Simulation summary

Formula, Symmetry, System, Functional, ħω_p of the lowest plasmon (most conductive polarisation or polarisation average) [eV]
MoRh2Al2Ge3, P-1, "wavelength: 633, thickness: 10", "r2SCAN, for the best-conducting or the mean polarisation", 20.14
TaNI, "Pmmn, no. 59", -, "r2SCAN+rVV10, for the best-conducting or the mean polarisation", 2.49